First-principles data

Compound; System; Functional; Remark; Result
bare W(110); "reaction [C8H17S]* + MoCl5 → Cl* + [C8H17S]MoCl4 at a full inhibitor layer of 1-octanethiol (bound by OctSH → C8H17S* + ½ H2; 6.1 per nm²), 1.48 nm² cell, gas at 10 Pa"; transition-state theory on rev-vdW-DF2//r²SCAN+rVV10; "not checked against measurements; a higher saddle may lie on the way; from a constrained structure, not a true saddle; other bonds change too; the top may be a constrained point on the way into the layer; with estimated vibrations"; log kb (base 10, backward reaction, s⁻¹) at 400 °C 2.0
a-SiO2 (4.1 OH/nm²); "HfCl4 adsorbed on a full inhibitor layer of (dimethylamino)dimethyl(octyl)silane (bound by SiMe2(nOct)(NMe2) + H* → SiC10H23* + C2H7N; 2.8 per nm²), less one molecule per cell,, A = 1.45 nm² per cell"; ωB97M-V//r²SCAN+rVV10; "not checked against measurements; one patch of a glass that a learned potential made; the reference layer relaxed to a lower form; the slab has a lower form"; adsorption energy of the intact molecule, negative when bound -1.07 eV
clean TiN(100) surface; "reaction NiCp2 → Ni(C5H5)* + C5H5* (NiCp2 = bis(cyclopentadienyl)nickel) at a full inhibitor layer of aniline (bound by aniline → C6H6N* + ½ H2; 4.5 per nm²), A = 1.78 nm² per cell"; optB88-vdW//r²SCAN+rVV10; "not checked against measurements; from a constrained structure, not a true saddle; its electronic state is in doubt"; reaction barrier from the adsorbed state 7.84 eV
pristine Pt(111); "MoO2Cl2 adsorbed on a full inhibitor layer of pyridine (bound by pyridine → C5H4N* + ½ H2; 4.2 per nm²), A = 1.67 nm² per cell"; optB88-vdW//r²SCAN+rVV10; "not checked against measurements; the adsorbed precursor is ionized, so this holds only at about one per cell"; adsorption energy of the intact molecule, negative when bound -1.05 eV
native cobalt oxide, modelled as wurtzite CoO(0001) with 5.7 bridging OH/nm²; "reaction Ru(tmm)(CO)3 → Ru(tmm)(CO)2* + CO (Ru(tmm)(CO)3 = tricarbonyl(trimethylenemethane)ruthenium) at a full inhibitor layer of ethanol (bound by EtOH + OH* → C2H5O* + H2O; 5.7 per nm²), less one molecule per cell,, 1.40 nm² periodic slab, gas held at 10 Pa"; transition-state theory on r²SCAN+rVV10; "not checked against measurements; from a constrained structure, not a true saddle; with estimated vibrations"; "base-10 logarithm of the per-site net rate in s⁻¹ at 150 °C, assuming no competing reactions -26.9; base-10 logarithm of the per-site net rate in s⁻¹ at 250 °C, assuming no competing reactions -21.9; base-10 logarithm of the per-site net rate in s⁻¹ at 350 °C, assuming no competing reactions -18.4"
hexagonal-phase La2O3(0001) hydroxylated to 10.0 OH groups/nm²; "HfCl4 adsorbed on a full inhibitor layer of aniline (bound by aniline + OH* → C6H6N* + H2O; 3.3 per nm²), A = 1.20 nm² per cell"; transition-state theory on r²SCAN+rVV10; "not checked against measurements; the slab has a lower form; the surface has many forms, and lower ones may exist; with estimated vibrations"; "Arrhenius activation energy for molecular desorption (250 °C) 0.71 eV; log10 of the prefactor of molecular desorption in s⁻¹ at 250 °C 19.2; lg(k_des/s⁻¹), molecular desorption, T = 150 °C 10.8; lg(k_des/s⁻¹), molecular desorption, T = 250 °C 12.4"
HfO2(-111) (monoclinic, hydroxylated, terminal OH 2.3/nm², bridging OH 2.3/nm²); inhibitor layer of (dimethylamino)trimethylsilane (bound by SiMe3(NMe2) + H* → SiC3H9* + C2H7N), A = 1.31 nm² per cell; rev-vdW-DF2//r²SCAN+rVV10; r2SCAN+rVV10 missed its lab check on layers' densities and losses; saturation uptake per unit area, until sites run out or further molecules gain over 0.5 eV less than the first 3.1 molecules per nm²
Cu2O(100) with 5.6 bridging OH per nm² (a model of copper's native oxide), carrying the product of O-H* + Ru(EtCp)(NC4H4) → O-Ru(EtCp)* + pyrrole; reaction Ru(EtCp)* + H2 → RuH(EtCp)* + H* (with that H on an atom that held the fragment), A = 1.43 nm² per cell; r²SCAN+rVV10; the precursor's own reaction is doubtful; "Bader charge of the reacting O atom at the transition state -1.13 e; Bader charge of the reacting Ru atom at the transition state 0.62 e"
amorphous WO3 with 4.1 OH per nm² (a model of tungsten's native oxide), carrying the product of O-H* + RuCpEt(CO)2 → O-Ru(C5H5)(CO)2* + C2H6; H2 adsorbed, A = 1.46 nm² per cell; ωB97M-V//r²SCAN+rVV10; "not checked against measurements; one patch of a glass that a learned potential made; the precursor's own reaction is doubtful"; adsorption energy of the intact molecule, negative when bound -0.11 eV
hydroxylated monoclinic ZrO2(-111), with 4.5 bridging OH per nm², carrying the product of Ru(dmbd)(CO)3 → Ru(dmbd)(CO)2* + CO; reaction Ru(dmbd)(CO)2* + H2 → Ru(dmbd)(CO)(H2)* + CO, A = 1.33 nm² per cell; HSE06-D3(BJ)//r²SCAN+rVV10; not checked against measurements; "reaction barrier from the adsorbed state 1.91 eV; ΔE‡ relative to the separated reactants 1.69 eV; ΔE, separated reactants → adsorbed products 1.15 eV; overall energy change of reaction from isolated reactants to isolated products 1.23 eV; E_des of the gaseous product 0.08 eV"
clean RuO2(110) surface; "reaction Hf(NMe2)4 → C8H23HfN4* + H* (by C-H scission; Hf(NMe2)4 = tetrakis(dimethylamido)hafnium), A = 1.18 nm² per cell"; rev-vdW-DF2//r²SCAN+rVV10; "not checked against measurements; its electronic state is in doubt; r2SCAN+rVV10's magnetism here may be an artefact"; ΔE, separated reactants → adsorbed products -4.30 eV
bare Ir(111); "reaction Hf(NMe2)4 → C8H23HfN4* + H* (by C-H scission; Hf(NMe2)4 = tetrakis(dimethylamido)hafnium), 1.02 nm² cell, gas at 10 Pa"; transition-state theory on rev-vdW-DF2//r²SCAN+rVV10; "this method missed its lab check on sticking probabilities; assumes that the H is carried off; crowded by its periodic images"; "base-10 logarithm of the per-site net rate in s⁻¹ at 150 °C, assuming no competing reactions 3.9; base-10 logarithm of the per-site net rate in s⁻¹ at 250 °C, assuming no competing reactions 4.1; base-10 logarithm of the per-site net rate in s⁻¹ at 350 °C, assuming no competing reactions 4.0; base-10 logarithm of the per-site net rate in s⁻¹ at 450 °C, assuming no competing reactions 4.0"